Simulation summary

formula & space group & system & method & density of electronic states g(E) within roughly 0.4 eV on either side of the Fermi level [states/eV per atom] \\
\hline
β-Nb2N & P-31m & B substituting for N (site 2 of 2), 16.7% B & DFT (PBEsol) & 0.402 \\